Computed values

* Au3AgY (P21/m, #11): r2SCAN meta-GGA interband ε2 (3 eV) 7.8, interband ε2 (5 eV) 7.3
* In2Ag (Cmmm, #65): r2SCAN meta-GGA interband ε2 (0.5 eV) 54, interband ε2 (0.75 eV) 62, interband ε2 (1 eV) 42, interband ε2 (1.25 eV) 41, interband ε2 (1.5 eV) 34, interband ε2 (2 eV) 20
* PtRhCr (I4mm, #107): r2SCAN meta-GGA interband ε2 (3 eV) 23, interband ε2 (5 eV) 5.6
* Pd5Zn (R32): r2SCAN meta-GGA interband ε2 (3 eV) 12, interband ε2 (5 eV) 5.7